Computed values

Magnéli phase O7V4 by r²SCAN => computed energy gap 0.00 eV [expt.: band gap = 0.15 eV]
Ga2GeMgN4 (No. 121) by HSE => computed energy gap 3.47 eV
ZnGeTeO6 (P312) by HSE => computed energy gap 4.06 eV
As7Bi24PtS48 (No. 1) by HSE => computed energy gap 1.27 eV
rock-salt MgSe (Fm-3m) by DD-RSH-CAM with spin-orbit coupling => computed energy gap 2.95 eV [expt.: MgSe (zinc blende, F-43m): band gap = 4.05 eV (300 K)]
B1 BaS by HSE => computed energy gap 3.14 eV [expt.: band gap = 3.81 eV (NaCl type, single crystal, 2 K, indirect, X conduction band to Gamma valence band)]
Y2IrGe2 (C2/m) by HSE => computed energy gap 0.00 eV
K2Ag2ZrSe4 (C222) by r²SCAN+rVV10 => computed energy gap 1.93 eV
C5N6 (No. 154) by HSE => computed energy gap 3.67 eV
CuSrTe3Y (No. 63) by HSE => computed energy gap 1.28 eV
Hf4O32RhSr23 (No. 38) by HSE => computed energy gap 2.36 eV
Ba2CuLa4O10Pt (No. 65) by HSE => computed energy gap 3.33 eV